PBE gives Ti2CSi (Pmmn) (under 12 GPa) a volume of 12.4 Å³ per atom.